r2SCAN with HSE06 band edges predicts that a Se interstitial (Se_i) in MgZn2Se3 (space group Cc) (remark: further charges may be stable) has a zero phonon line (electron capture at charge +1) of 2.42 eV, a relaxation energy (electron capture at charge +1) of 0.29 eV, a mean phonon energy (electron capture at charge +1) of 28 meV, a lower bound on the Huang Rhys factor (electron capture at charge +1) of 10.5, a classical barrier to nonradiative capture (electron capture at charge +1) of 3.88 eV and an emission peak if radiative (electron capture at charge +1) of 2.12 eV. r2SCAN+rVV10 with HSE06 band edges predicts that a Bi-on-Ga antisite defect (Bi_Ga) in Bi3GaS6 (space group Cmc2_1) (remark: further charges may be stable) has an emission width at 300 K (electron capture at charge +1) of 0.34 eV. HSE06 hybrid DFT predicts that the (100) surface of cubic BaTiO3 (space group Pm-3m) (ending in half a plane of TiO2 over BaO, from the bulk band edges) has an ionization potential of 6.76 eV. r2SCAN meta-GGA gives a dilute Rh solute in SrCuSn2 (space group Cmcm) (remark: it replaces Cu; with a chemical potential of -0.06 eV for the replaced atom) a heat of solution from its element of -0.90 eV. r2SCAN+rVV10 gives PtTeSe4 (space group C2/m) an energy of formation of -0.17 eV per atom. r2SCAN meta-GGA gives the (001) face of BaTi6O13 (barium hexatitanate) (space group P-1) (terminated by BaO over 3 O, from the bulk band edges) an ionization potential of 6.71 eV. r2SCAN with HSE06 band edges gives a Zr vacancy defect (Vac_Zr) in Ba2PtZrO6 (space group Fm-3m) (remark: further charges may be stable) an emission width at 300 K (electron capture at charge -3) of 0.52 eV. r2SCAN+rVV10 gives Cu2TcCl6 (space group R-3) an energy of formation of -0.89 eV per atom. HSE06 hybrid DFT predicts that the Mg-vacancy pair (Mg_Ga–Vac_Ga) in wurtzite gallium mononitride (remark: Mg_Ga–v_Ga(-4) may not be converged; Mg_Ga–v_Ga can rearrange into a lower defect) has a net spin moment (charge -4) of 0 μB. r2SCAN with HSE06 band edges gives C substituting for As (C_As) in TaRuAs (space group F-43m) (growth conditions most conducive to defect formation) (remark: further charges may be stable) a formation energy with Fermi level in mid gap of 5.23 eV. r2SCAN+rVV10 predicts that the (110) face of CeSb2 (cerium diantimonide) (space group Cmce) (terminated by CeSb2 over CeSb2) has a work function of 3.74 eV. r2SCAN meta-GGA predicts that CrMoO4(111) surface (space group Cmm2) (terminated by half a layer of Cr over O and MoO, from the bulk band edges) has an ionization potential of 6.37 eV. r2SCAN meta-GGA predicts that ZrNiGa2(101) surface (space group I4mm) (terminated by Ga over 3 Zr) has a work function of 4.04 eV. r2SCAN meta-GGA predicts that the (112) surface of kesterite Ag2ZnGeS4 (space group I-4) (ending in S over Ag2ZnGe, from the bulk band edges) has an electron affinity of 5.57 eV. r2SCAN with HSE06 band edges gives Cr substituting for Al (Cr_Al) in w-aluminium nitride a transition level above valence band (+3/+2) of 0.17 eV, a transition level below conduction band (+3/+2) of 5.42 eV, a transition level above valence band (+2/+1) of 0.64 eV, a transition level below conduction band (+2/+1) of 4.96 eV, a transition level above valence band (+1/0) of 2.90 eV and a transition level below conduction band (+1/0) of 2.70 eV. r2SCAN meta-GGA predicts that W3Mo(001) surface (space group Immm) (terminated by 2 W over WMo) has a work function of 4.88 eV.